{"compound": "atomic F adsorbed on Ru(0001) precovered with 3.9 O per nm²", "system": "1.02 nm² cell", "method": "rev-vdW-DF2", "adsorbate net charge from Bader charge analysis [e]": -0.59, "work-function difference between the surface with and without the adsorbate [eV]": 0.37, "highest harmonic vibrational frequency of the adsorbate [cm⁻¹]": 497}
{"compound": "InGaZnO4 in a low-density amorphous state at 5.53 g/cm³", "system": "In atom (with a share of the trapped electrons; neighbours O at 2.17, 2.22 and 2.22 Å; nearest metal Zn at 3.07 Å; 1.48 Å from the defect) at an O vacancy with one H 2.6 Å away (charge -1; as H on metal; the missing O was bonded to 2 In and 1 Zn; the metals nearest to the vacant site are In at 1.5 Å, In at 1.9 Å, Zn at 3.3 Å, Zn at 3.4 Å and Zn at 3.5 Å)", "method": "LAK ΔSCF on r²SCAN geometries", "remark": "not checked against measurements; a learned potential made the glass; the structure isn't a minimum in HSE06; metals trap two of the electrons, and in HSE06 such forms are almost never as stable as charge +1; without the cell's charged background, about 0.2 eV higher per unit of positive charge", "In 3d binding energy relative to the average for indium in the defect-free film [eV]": -0.01}
{"compound": "reaction Al(CH3)* → Al* + CH3* on D023-ZrAl3(110)", "method": "non-spin-polarized r²SCAN+rVV10//rev-vdW-DF2", "remark": "the same calculation in rev-vdW-DF2 missed its lab check; these minima needn't be the lowest", "forward activation energy from the local minimum immediately preceding the transition state [eV]": 0.896, "reverse barrier from the local minimum just after the transition state [eV]": 0.333}
{"compound": "gaseous BMe3", "system": "name: trimethylborane", "method": "binary-encounter-Bethe (BEB) theory on G0W0 levels//ωB97X-D3(BJ)", "remark": "this method missed its lab check", "peak total electron-impact ionisation cross-section [Å²]": 11.8}
{"compound": "TaSi2", "space_group": "P6222, no. 180", "system": "freestanding 0.37 nm thick membrane with (10-10) surface orientation, made, 5-atomic-layer slab with two Si-terminated surfaces, each cleaved 0.66 Å above the underlying Si layer", "method": "PBEsol on rescaled r²SCAN geometries", "Fermi-level DOS per atom [states/(eV atom)]": 0.511}
{"compound": "ZrSSe on HfSe2 with the Se plane at the interface (Se-Zr-S upward), sliding from AbC AbC to AbC BcA stacking", "system": "stacking written from the bottom layer up, anion sites capitalized, lattice mismatch fully accommodated by strain", "method": "r²SCAN+rVV10", "remark": "not checked against measurements", "interlayer binding energy for AbC AbC stacking [meV/Å²]": 17.68, "sliding activation energy out of AbC AbC stacking [meV per unit cell]": 28.95, "energy barrier per unit area for interlayer sliding away from AbC AbC stacking [meV/Å²]": 2.389, "Eb for sliding from AbC BcA stacking [meV per unit cell]": 4.35, "ideal interlayer shear strength for sliding from AbC AbC stacking [MPa]": 457}
{"compound": "a shorted capacitor of polar (Pca21) HfO2 (111) between Ru(0001) electrodes", "system": "6 cation planes thick, hcp Ru strained to fit the film, abrupt single-domain model, polarization counted from cubic fluorite, with 1/2 N added for each outermost cation at its top interface, at the top electrode", "method": "PBEsol on r²SCAN+rVV10 geometries", "remark": "the same calculation in r2SCAN+rVV10 missed its lab check; includes any change in the interface's bonding", "n-type Schottky barrier for P away from the electrode relative to P toward it [eV]": -0.04}
{"compound": "3C-SiC:Be (F-43m, [Be] = 3.0×10²¹ cm⁻³, 6.25% of Si sites)", "system": "periodically repeated neutral impurity with -43m point symmetry, at the pure host's r2SCAN lattice constants, SOC not included", "method": "LAK on r²SCAN geometries", "remark": "not checked against measurements; another form is close in energy, and other methods may prefer it; the band is ill-defined at some k-points; the mass is rough, as the band is strongly mixed", "ratio of doped to pristine band group velocity at the Fermi level, with supercell folding corrected for": 0.92}
{"compound": "bilayer with SnS2 below and HfSSe above, AbC BaC stacking, HfSSe layered S-Hf-Se from the bottom", "system": "stacking written from the bottom layer up, anion sites capitalized, lattice mismatch fully accommodated by strain", "method": "rev-vdW-DF2", "remark": "not checked against measurements; sensitive to the choice of valence shells", "energy measured from that of the AbC AcB stacking sequence [meV per unit cell]": -12.95, "van der Waals gap (distance between facing atomic planes) [Å]": 2.957}
{"compound": "a-SiC:H with 42 at.% H (modeled as Si40C44H60)", "system": "reaction Si-C + H2S → Si-SH + H-C of one molecule with one Si-C bond, at one 1.9 Å bond picked for a low transition state, with the attacked Si bonded to 4 C, and the leaving C to 4 Si at angles of 84°, 104° and 136° to the bond, at the transition state", "method": "r²SCAN+rVV10", "remark": "the glass is a bond-switching model", "Si–C distance (attacked atom to leaving atom) [Å]": 2.55, "Si–S distance (attacked atom to the molecule's S) [Å]": 2.85, "S(molecule)–H(transferred) distance [Å]": 2.27, "d(C_leaving–H_transferred) [Å]": 1.13}
{"compound": "bare m-WO3(001) surface", "system": "ordered monolayer of the carboxylic acid C12H22O2 (R-COOH → RCOO* + H*, R = undec-10-enyl, H* on a surface anion)", "method": "rev-vdW-DF2", "remark": "not checked against measurements; a small difference, which magnifies errors; at one density or more, protons moved, so the layer isn't quite the equation's product", "differential reaction energy per molecule from 1.84 to 3.69 molecules/nm² (negative = favorable) [eV]": -2.1}
{"compound": "amorphous SiOₓ with x = 1.75 (modelled as Si40O70)", "system": "reaction Si-O + H2 → Si-H + H-O of one molecule with one Si-O bond, at one 1.63 Å bond picked for a low product, with the attacked Si bonded to 4 O, and the leaving O to 2 Si at an angle of 139° to the bond", "method": "r²SCAN on r²SCAN+rVV10 geometries", "remark": "barely checked against measurements; the glass is a bond-switching model; probably about 0.2 eV too low, to judge by coupled cluster on molecules", "transition state energy ETS (referenced to the free gas and pristine glass) [eV]": 2.38, "barrier to reaction from the molecule's energetically most favourable state beside the bond [eV]": 2.39}
{"compound": "TiSi2", "space_group": "Cmcm, no. 63", "system": "boron trapped by the titanium vacancy, B with 3 Si and 3 Ti neighbours, host Si off its lattice sites, vacancy formation included, B from B2H6 releasing H2, μ_Ti from elemental Ti", "method": "PBEsol on rescaled r²SCAN geometries", "remark": "not checked against measurements", "dissolution energy neglecting zero-point vibrations [eV]": 4.30, "solution energy including r2SCAN zero-point energy [eV]": 3.96}
{"compound": "Cl_O-doped cubic SrTiO3 (Pm-3m) at 4.17% O-site occupancy (2.1×10^21 cm^-3)", "system": "periodic neutral impurities, r2SCAN lattice of the undoped host, spin-orbit coupling neglected", "method": "r2SCAN meta-GGA", "remark": "the same calculation in HSE06 missed its lab check; forms that distort the whole host were lower", "calculated energy gap change due to doping, between the band edges of host character [eV]": 0.125}
{"compound": "amorphous Ni55W45 with one Ni atom replaced by Au", "system": "unweighted average over sites", "method": "RPBE on r²SCAN geometries", "remark": "the same calculation in r2SCAN missed its lab check; a learned potential made the glass; some hops end in hardly any well; only 1 site gave a value; sites were chosen for an easy hop of the host's atom", "vacancy-assisted diffusion activation energy measured from the Ni self-diffusion value (difference of migration barriers, less the binding to the vacancy) [eV]": 0.03}
{"compound": "hydrogen interstitial defect in a-Sn-Zn-O, Sn/Zn = 1/1", "system": "N = 155 atoms, sample 3, EF − E_CBM = 0, with respect to ½H2", "method": "HSE06 (relaxed in HSE06)", "remark": "a learned potential made the glass; not checked against measurements; includes a lasting rearrangement of the glass", "lowest formation energy over all sites for a hydroxyl next to two trapped electrons at charge -1 [eV]": -0.56}